Computed values

1. Li4Tb3ErTe8 [No. 166]: HSE06 (remark: 4f levels left out) computed Eg (with SOC) 1.22 eV
2. Nb2MoTe6 [C2/m]: r2SCAN+rVV10 Drude plasma energy ħΩ_p 1.47 eV, rms Fermi velocity ⟨v_F²⟩^(1/2) 2.72 ×10⁵ m/s, ρ0λ product 67.4 ×10⁻¹⁶ Ω m², min. plasma freq. 0.90 eV, plasma frequency along the direction where it is highest 2.03 eV, resistivity–mean free path product along the best axis 38.4 ×10⁻¹⁶ Ω m²